Calculated properties

monoclinic InGaZnO4 (P2/m), Li_{Zn}-W_{In} associate, Ga and Zn ordered in rows, charge 0, spin 1, on the In site with 6 O at a mean 2.19 Å, about C1 symmetry, nucleus: W with 6 O at 1.98 to 2.13 Å, part of the defect and with the most spin by DD-PBE0 on HSE06 geometries (remark: transition-metal guests' couplings missed their lab check; sensitive to the k-mesh; rough, as it's sensitive to the k-mesh; the orbital term is left out, and may be large; the isotropic part lacks core polarization) → ¹⁸³W anisotropic HFCC (A∥ − A_iso)/2 16.6 MHz
w-AlN, Hf_{Al}-Ti_{Al} associate, lowest-energy configuration for each charge state by DFT-HSE06 (remark: its two charges lie on unlike sites or axes; not checked against measurements) → thermodynamic transition level ε(+1/0) relative to the valence band maximum at a hydrostatic volumetric strain of -1.5% 4.181 eV, thermodynamic transition level ε(+1/0) relative to the valence band maximum at a hydrostatic volumetric strain of +1.5% 4.105 eV, CTL (+1/0) referenced to the valence band edge, -2% in-plane biaxial strain on (001) 4.238 eV, CTL (+1/0) referenced to the valence band edge, +2% in-plane biaxial strain on (001) 3.996 eV, CTL (+1/0) from the valence band edge at -1% strain, [100] uniaxial loading, most favourable orientation 4.129 eV, CTL (+1/0) from the valence band edge at +1% strain, [100] uniaxial loading, most favourable orientation 4.102 eV
Al0.25Ga0.75N with SiO2 films on its polar faces, Ga atom (bonded to 3 N at 2.01 to 2.03 Å; 0.0 Å from the defect's centre; 0.5 Å into the Al0.25Ga0.75N from the interface at the metal face (0001) of Al0.25Ga0.75N) at a Ga dangling bond (backed by three N) (charge 0; spin moment 1 μB; 0.5 Å into the Al0.25Ga0.75N from the interface at the metal face (0001) of Al0.25Ga0.75N) in a stack by PBEsol ΔSCF on HSE06 geometries (remark: atoms' shifts narrowly missed their lab check; one small model of the interface) → Ga 2p ΔBE (initial-state part, ref. mean BE inside Al0.25Ga0.75N without the defect) -0.13 eV, total Ga 2p BE shift minus its initial-state part (ref. mean line inside defect-free Al0.25Ga0.75N) -0.09 eV
alpha-Al2O3 (R-3c), Y on Al's site next to interstitial O, charge -1, spin 1/2, about C1 symmetry, nucleus: O with 4 Al at 1.85 to 1.98 Å, 2.23 Å from the atom with the most spin by DFT-HSE06 (remark: this charge is never the stable one) → p contribution to the site's PAW-sphere spin magnetisation 0.027 electrons
Si(110), with one H on each top Si atom, N atom (in N2, which has no bond to the surface; bonded to N; one of 2 alike) of reacted N2O (split into N2 (with no bond to the surface) and O (on Si)), coverage 0.80 per nm² by r²SCAN ΔSCF on r²SCAN+rVV10 geometries (remark: not checked against measurements; other products may be lower; less sure, as electrons probably drifted into a level that the hole pulls down; a charge-transfer final state, so the main line may lie higher) → N 1s core-electron binding energy shift (ΔCEBE) relative to N bound to N in an isolated N2O molecule -2.50 eV, screening contribution to the N 1s binding energy shift vs. N bonded to N in gaseous N2O -2.52 eV
MgZnO2 (Pmc21) with Cl on 3.12% of the O sites (1.3×10²¹ cm⁻³), ordered alloy, periodic array of neutral dopants, site beside 2 Mg and 2 Zn, at the undoped r2SCAN lattice, site symmetry m, no spin-orbit coupling by DFT-r2SCAN (remark: the same calculation in HSE06 missed its lab check; another form is close in energy, and other methods may prefer it) → EF relative to the VB edge 3.786 eV, increase in the optical gap ΔEg,opt 1.141 eV, electron optical effective mass 0.511 m_e, bare plasma frequency ωp 1.89 eV
cubic Rh (Fm-3m), brittle cleavage along a (111) sheet of Pd solutes occupying Rh lattice sites, Γ_Pd = 4.0 nm⁻² (1 per 4 primitive 2D cells), cell charge q = 0, cleaved between atomic planes spaced by 2.19 Å by DFT-r2SCAN (remark: not checked against measurements; r2SCAN probably overstates the clean faces' magnetism) → change in unrelaxed cleavage energy per Pd atom with respect to the pristine crystal -0.46 eV, theoretical cohesive strength for rigid-block separation 32.3 GPa, relative change in peak traction with respect to the pure crystal -6.6 %
reaction Ir(CH2CHCHCH2)(Cp)* → Ir(CH2CHCCH2)(Cp)* + H* on Ir(211) precovered with 7.7 CO per nm², cell cross-section 1.82 nm^2 by optB88-vdW//rev-vdW-DF2 (remark: the same calculation in rev-vdW-DF2 missed its lab check on clean surfaces' barriers; the clean surface was searched harder than the layer; it binds differently on the clean surface) → transition-state destabilization relative to the clean surface, both energies referenced to the gas (positive = less stable) 2.08 eV
a-Ga-Zn-O (cation ratio Ga:Zn = 5:1), O atom (neighbours Ga at 1.89 Å (which has 4 O), Ga at 1.92 Å (5 O), Zn at 1.92 Å (4 O); H at 2.25 Å; 2.25 Å from the defect) at interstitial H (charge -1; as H on metal; nearest metals Ga at 1.6 Å, Ga at 1.7 Å, Ga at 2.8 Å, Ga at 3.0 Å and Ga at 3.1 Å) by LAK ΔSCF on r²SCAN geometries (remark: not checked against measurements; a learned potential made the glass; usually not the lowest form at this charge; without the cell's charged background, about 0.2 eV higher per unit of positive charge) → O 1s binding energy relative to the average for oxygen in the defect-free film -0.96 eV
SiC (P63mc), Si on C's site at the C core of the Frank partial of vacancy type, 4H polytype, Burgers vector 1/4[0001], line along ⟨11-20⟩, fault plane (0001), lowest core structure found, one defect per 12.3 Å of line by DFT-r2SCAN (remark: this method missed its lab check in Si) → defect–dislocation binding energy at EF = EV + 0.57 eV, positive for attraction 4.64 eV, defect–dislocation binding energy at EF = EV + 1.74 eV, positive for attraction 4.33 eV
interstitial O in amorphous Ga-Zn oxide (Ga:Zn = 1:2), at a site where it rests at charge 0 as a peroxide ion, with O bonded to Zn at 1.96 Å, Ga at 1.98 Å, and O bonded to Ga at 1.89 Å, Zn at 2.08 Å by DFT-r2SCAN (remark: a learned potential made the glass; not checked against measurements, and a related check on crystals missed; one site in one model) → (0/2−) defect level above the top of the valence band 0.14 eV
single Bi atom adsorbed at a close-packed step of Ag(100) by transition-state theory on PBEsol with r²SCAN+rVV10's prefactor (remark: the same calculation in r2SCAN+rVV10 missed its lab check on barriers) → single-path rate of terrace migration by hopping at 25 °C 2.3 s⁻¹, single-path rate of terrace migration by hopping at 100 °C 560 s⁻¹, single-path rate of terrace migration by hopping at 250 °C 290000 s⁻¹, single-path rate of terrace migration by hopping at 400 °C 9.1e+06 s⁻¹
amorphous Ga-Zn oxide (Ga:Zn = 1:5), O atom (bonded to 4 Zn; 4.00 Å from the defect) at interstitial H (charge +1; as a hydroxyl; nearest metals Zn at 2.4 Å, Ga at 2.5 Å, Zn at 2.6 Å, Zn at 2.6 Å and Zn at 2.8 Å) by DFT-r2SCAN (remark: not checked against measurements; a learned potential made the glass; includes a lasting rearrangement of the glass; without the cell's charged background, about 0.2 eV higher per unit of positive charge; with the core hole its sign may differ) → O 1s binding energy shift without final-state effects, relative to the O average in the defect-free film 0.34 eV, initial-state contribution to the O 1s binding energy shift, referenced to the same atom with no defect present 0.06 eV
Y3Al5O12 garnet, Bi_{Y} by G0W0@r²SCAN + r²SCAN relaxation energies (remark: spin-orbit coupling matters here, and is left out; the host's gap may be too narrow; not converged with the cell's size; not checked against measurements) → (2+/+) defect level above the top of the valence band 1.45 eV, (+/0) defect level above the top of the valence band 1.77 eV
As_ad on free-standing ML 2H-WSe2 by rev-vdW-DF2 → most stable charge state for EF at midgap 0.00 e
β-Si3N4 (0001) slab, Si-H coverage 6.0 nm⁻² and NH coverage 6.0 nm⁻², etch step (*N)2(*NH)SiH + H2O(g) → (*N)(*NH)SiH(OH) + *NH (H2O breaking the Si-N back bond (to *N)), supercell cross-section 1.50 nm² by r²SCAN+rVV10 → new Si-O bond length in the product 1.64 Å, new N-H bond length in the product 1.01 Å